r2SCAN run on BaZnOSe [Cmcm, no. 63] finished: electronic contribution to the dielectric constant = 5.17, ionic dielectric constant = 13.8, refractive index n = 2.27, linear birefringence = 0.193, optical reflectivity at photon energies below Eg = 0.151, electronic polarizability = 11.6 Å³ per formula unit
r2SCAN run on TlBiP2S6 [P21] (remark: signs depend on the cell's orientation) finished: SHG coefficient d22 = -59.4 pm/V, SHG coefficient d16 = -8.40 pm/V, SHG coefficient d14 = 4.19 pm/V, SHG coefficient d23 = 4.07 pm/V
r²SCAN+rVV10 run on cesium magnesium iodide [P63/mmc, no. 194] finished: shortest Mg–I bond length = 2.91 angstrom, shortest Cs–I bond length = 4.08 angstrom
r²SCAN+rVV10 run on KPt2Se3 [R-3m], at 300 K finished: median free path of the heat carriers = 64 nm, median speed of heat-carrying phonons = 1.7 km/s, median relaxation time of heat-carrying phonons = 34 ps